First-principles data

According to hybrid DFT (HSE06), Nb(Ta) in ferroelectric LiTaO3 has a d_min(Nb–O), q = -2 of 2.03 angstrom and a Nb dopant offset from the lattice site at q = -2 of 0.08 angstrom.

According to r2SCAN+rVV10, the etch step NF3(g) → F (on 1 Ga) + NF2 (on 1 P) (NF3 breaking its N-F bond) on GaP (110) surface, no adsorbates (1.25 nm² slab cell) (remark: not checked against measurements) has an adsorption energy before reaction (negative if bound) of -0.26 eV and a reaction energy with the separated reactants as the zero of energy of -2.34 eV.

At the ωB97M-V/SMD//B3LYP-D4 level, the aqueous cleavage of the Ti-O bond of Ti(OH)F2-OTi(OH)3 (a cluster model of TiO2) by HF2⁻ (3 further explicit waters, etchant at 1 mol/L, a path on which the metal first binds the new group) (remark: this method missed its lab check; includes the metal's uptake of water; the metal may hold too few waters; forms with a further bridge, which can be much lower, were left out) shows an electronic energy of the third intermediate relative to the separated reactants, with the bond whole and a new group other than water on the metal of -155.5 kJ/mol, a TS4 electronic energy relative to infinitely separated reactants (Ti-O bond scission) of -116.3 kJ/mol and an electronic energy of the product complex relative to the isolated reactants of -137.7 kJ/mol.

At the HSE06-D3(BJ)//r2SCAN+rVV10 with a CCSD(T) cluster correction level, the reaction O-SiH2(NEt2)* + H2 → O-SiH3* + HNEt2 (co-reactant's ligand exchange; following O-H* + SiH2(NEt2)2 → O-SiH2(NEt2)* + HNEt2; the grafted Si is bonded to one O of the surface) on α-cristobalite SiO2(101) with a single-silanol density of 4.9 nm⁻² (A_cell = 1.63 nm²) (remark: r2SCAN+rVV10 missed its lab check on barriers; a lower path may exist) shows a forward barrier from the adsorbed state of 2.07 eV, a saddle-point energy relative to the reactant asymptote of 2.02 eV, a ΔE‡_rev (adsorbed products → TS) of 1.63 eV and a maximum rise in energy from any state to a later one on the full reaction and desorption profile of 2.07 eV.

At the PBEsol at r2SCAN's lattice level, C on As's site next to C on As's site in CuAu-I ordered InGaAs2 [P-4m2] (In and Ga in alternate (001) planes (the real alloy is mostly random), charge +2, C1 symmetry, local vibrational mode: the 2nd highest of 4 found about its light atoms) shows a vibrational wavenumber in the harmonic approximation using a cell with 64 sites and a single k point of 421 1/cm.

According to r2SCAN with HSE06 band edges, Re on Pb's site in PbZrO3 [Pbam] (on the 4h site with 8 O neighbours at a mean 2.73 Å, in the growth that favours it most, with chemical potentials relative to the elements of 0 eV for Re and -0.02 eV for Pb) (remark: not checked against measurements) has a ΔE_f(q = +4) with the Fermi energy at the VBM of -5.18 eV, a ΔE_f(q = +3) with the Fermi energy at the VBM of -3.52 eV, a ΔE_f(q = +2) with the Fermi energy at the VBM of -1.56 eV, a ΔE_f(q = +1) with the Fermi energy at the VBM of 1.34 eV, a ΔE_f(q = 0) with the Fermi energy at the VBM of 3.40 eV and a ΔE_f(q = -1) with the Fermi energy at the VBM of 6.37 eV.

According to r2SCAN+rVV10, antipolar orthorhombic (Pbca) ZrO2 with S on 1.56% of the anion sites (fully relaxed Zr32O63S supercell) has an effective coordination number of Zr of 6.8, a d_mean(Zr), bond length of 2.154 angstrom, an effective coordination number of O of 3.4, a d_mean(O), bond length of 2.150 angstrom, an effective coordination number of S of 3.3 and a d_mean(S), bond length of 2.458 angstrom.

According to r2SCAN+rVV10, silicon substituting for boron next to an adsorbed hydrogen atom in suspended monolayer h-BN (remark: the carrier is lower when delocalised; such values missed their lab check) has a (1+/0) thermodynamic transition level above the valence band edge of -1.68 eV and an ε(+1/0) − E_vac of -7.72 eV.